Au1 Pd1 S4 V2 in P-3m1, substitutional indium impurity at the vanadium site (In_V), substituted fraction x = 1/8 by DFT-r2SCAN (remark: doubtful) => length of lattice vector a 3.297 Å, unit-cell parameter c 14.98 Å, average distance from the dopant site to its 6 nearest neighbors 2.525 Å, relative change in volume per atom 7.565 %
Ge10 Si1 Sn1 in P3m1 by DFT-r2SCAN => length of lattice vector a 4.053 Å, unit-cell parameter c 19.88 Å
Co1 Mo15 in Pm-3m by DFT-PBEsol => length of lattice vector a 6.223 Å
Sc3GeS2 in Immm by DFT-r2SCAN => length of lattice vector a 3.758 Å, lattice constant b 5.318 Å, unit-cell parameter c 11.32 Å, density ρ 3.989 g/cm³, mean nearest-neighbour distance 2.659 Å, smallest interatomic separation 2.659 Å